formula & space group & functional & result \\
\hline
LiVF3 (lithium vanadium fluoride) & R3c & r²SCAN+U & magnetic moment 0.60 μ_B/atom \\
Ta-Fe-Ru compound Ta3Fe2Ru & P4/mmm & r2SCAN meta-GGA & avg. Im ε_inter for λ from 800 to 2500 nm 35 \\
Ta-W-Mo compound TaW2Mo5 & I4/mmm & r2SCAN meta-GGA & K_0 277 GPa \\
Heusler Co2FeIn & - & r2SCAN meta-GGA & closest Co–Fe contact distance 2.57 angstrom; closest Co–In contact distance 2.57 angstrom \\
Ag5Mn2Cl12 & C2/m & r²SCAN+U & Ag 4d PDOS at E_F (states/eV/Ag atom) 0.50; Mn 3d PDOS at E_F (states/eV/Mn atom) 0.31; Cl 3p PDOS at E_F (states/eV/Cl atom) 0.40 \\
La2NbO5 & I4/m & r2SCAN meta-GGA & Pugh's ductility index (B/G) 2.33; longitudinal acoustic velocity 5.81 km s⁻¹; shear-wave speed c_s 3.03 km s⁻¹; mean sound speed 3.39 km s⁻¹; Debye temperature 404 K; κ_min 1.1 W/(m·K) \\
Rh-In-Al compound Rh5InAl4 & P4/mmm & r2SCAN meta-GGA & Rh 4d PDOS at E_F (states/eV/Rh atom) 0.33; In 5s PDOS at E_F (states/eV/In atom) 0.011; In 5p PDOS at E_F (states/eV/In atom) 0.20; Al 3p PDOS at E_F (states/eV/Al atom) 0.13 \\
KCuC2 (potassium copper carbide) & P42/mmc & r2SCAN meta-GGA & average Bader volume of K 23.7 Å3; average Bader volume of Cu 26.8 Å3; average Bader volume of C 19.6 Å3 \\
Mn3OF5 & P-1 & r²SCAN+U & formation energy from the elements -2.73 eV per atom \\
CsKSiSeS2 & C2/m & r²SCAN+rVV10 & hole effective mass m_h* normal to the (001) plane 1.8 m₀; hole effective mass along [010] 2.7 m₀; hole effective mass along a 5.7 m₀ \\
Sr2Pt2In & Immm & r2SCAN meta-GGA & ħω_p (intraband, unscreened) 4.04 eV; minimum unscreened plasma energy over polarizations 2.67 eV; lowest plasmon energy 10.97 eV; localised surface plasmon Q factor (−ε_1/ε_2) for 633 nm light 0.20; fraction of incident sunlight absorbed by an opaque specimen 44 %; visible light transmittance of a 10 nm film 41 % \\
Tl3VBr6 & P21/c & r²SCAN+U+rVV10 & m(V) 1.86 μB \\